Simulation summary

With DFT-HSE06, we obtain for a (100)-oriented surface of BaMgY2O5 (barium magnesium yttrium oxide) in Immm, no. 71 (film thickness 3.8 Å) a calculated band gap of 3.72 eV. Calculations on heazlewoodite-type trinickel diselenide with DFT-HSE06 yield a calculated band gap of 0.00 eV. With HSE12s, we obtain for a (10-10)-oriented surface of Hf3Co2Au3 intermetallic in P-62m, no. 189 (film thickness 6.0 Å) a calculated band gap of 0.00 eV. Calculations on a (001)-oriented surface of Sc2CuS (scandium copper sulfide) in Cmcm, no. 63 (film thickness 11.2 Å) with HSEsol yield a calculated band gap of 0.00 eV. Calculations on a (11-20)-oriented slab of W2Al intermetallic (~13 Å thick ({110} of the parent cubic lattice), outermost Al replaced by Ge) with SG4 yield a calculated band gap of 0.00 eV. With DFT-HSE06, we obtain for Ba6Pd2Zn intermetallic in P-31m, no. 162 a calculated band gap of 0.00 eV. Calculations on Ag2HgSiS3Se in Cm, no. 8 with DFT-HSE06 yield a calculated band gap of 1.38 eV. Calculations on Sn3S4Se2 in C2/m, no. 12 with DFT (LDA) yield a calculated band gap of 0.68 eV.